DFT results

compound & space group & theory & result \\
\hline
cubic ScReNi4 & F-43m & PBEsol & mean atomic volume 12.3 A^3/atom \\
trigonal CsCdTlCl6 & P312 & HSE06 & theoretical direct band gap 3.480 eV \\
orthorhombic NaInH4 & Cmcm & PET-MAD-S 1.6+D3(BJ) (machine-learned potential) & bulk elastic modulus 13 GPa \\
InAlPAs & P3m1 & r²SCAN & bulk elastic modulus 72 GPa \\